Simulation summary

Task: estimate the PBEsol+D3 result for tetragonal In$_{2}$SbAs [P$\bar{4}$m2, No. 115] (remark: without LO-TO splitting).
Answer: ω$_{max}$(Γ) 204 cm⁻¹

Q: What does LDA give for a sheet of PtAsF (+3% uniaxial strain in its plane, at right angles to a shortest lattice vector) (remark: doubtful)?
A: The E$_{vac}$ − E$_{CBM}$ is 4.49 eV.

Task: estimate the r²SCAN result for orthorhombic TaHfGeO$_{6}$ [Imm2, No. 44] (at 15 GPa).
Answer: density of states N(E) averaged over approximately E$_{F}$ ± 0.2 eV 0.093 states/eV per atom

Task: estimate the PBE result for orthorhombic Ni$_{2}$Fe [Cmcm, No. 63].
Answer: calculated density 8.566 g/cm³, average distance from each atom to its closest neighbor 2.484 Å, lattice constant a 3.536 Å, unit-cell parameter b 10.69 Å and cell parameter along the c axis 3.554 Å
In the lab, Ni2Fe (awaruite, Pm-3m) shows a density of 8.1 g/cm³ (natural mineral, specific gravity, minor Co, S and SiO2).

Task: estimate the PBE result for tetragonal Sn$_{3}$C$_{2}$Ge [I$\bar{4}$m2, No. 119].
Answer: cell volume per atom 20.3 A^3/atom

Q: What does PBE give for a sheet of MnNiP2S6 (-1% uniaxial strain along a shortest lattice vector)?
A: The average distance from each atom to its closest neighbor is 2.141 Å, the thickness between the outermost atoms is 3.183 Å, the minimum first-shell distance around Mn is 2.580 Å, the longest Mn–neighbour distance in the first coordination sphere is 2.595 Å and the in-plane strain perpendicular to the loading direction is 0.292 %.

Q: What does GW (G0W0 from PBE) give for trigonal AlInP$_{2}$ [P3m1, No. 156] (+1% biaxial strain in the (0001) plane)?
A: The calculated minimum direct band gap is 1.869 eV.
When Al0.5In0.5P (alloy, F-43m) is measured, the smallest direct gap is 2.61 eV (film, 6e+17 carriers per cm³, p-type cladding layer in laser structure, photoreflectance).

Task: estimate the PBEsol result for tetragonal TiHfPb$_{2}$O$_{6}$ [P4/mmm, No. 123].
Answer: cell volume per atom 13.0 A^3/atom